compound & symmetry & system & method & direction-averaged lattice contribution to the thermal conductivity at 300 K [W/mK] & κph(300 K) perpendicular to the c axis [W/mK] & phonon thermal conductivity along the c-axis at 300 K [W/mK] & lattice thermal conductivity (κxx + κyy + κzz)/3 at 300 K with one isotope per element [W/mK] \\
\hline
ordered GaP0.25As0.75 & P3m1, trigonal & - & PET-OMat-S (machine-learned potential) & 25.46 & 27.68 & 21.03 & 25.94 \\
CuAu-ordered Ga0.5Al0.5N & - & under 4 GPa & PET-OMAD-S (machine-learned potential) & 148.4 & 164.4 & 116.5 & 160.4 \\